Task: estimate the DFT-PBEsol result for Na2IrF6 (space group P-31m) (at 2.5 GPa).
Answer: theoretical electronic band gap 0.0 eV

Task: estimate the DFT-HSE06 result for tetragonal Pd5Au (space group P4/mmm, tetragonal).
Answer: E_f 0.0 eV per atom

Q: What does r2SCAN+rVV10 give for rhombohedral Mg3Cd2S5 (space group R3m, rhombohedral)?
A: The D_calc is 3.719 g/cm³, the mean distance to the closest neighbouring atom is 2.483 Å, the a-axis length is 3.822 Å, the cell length c is 48.50 Å and the average Mg-site bond length (3 nearest neighbors) is 2.486 Å.

Q: What does PET-OMAD-S+D3(BJ) (machine-learned potential) give for Ca2Al2Se3Te2 (space group P-3m1)?
A: The E_f is -1.2 eV per atom.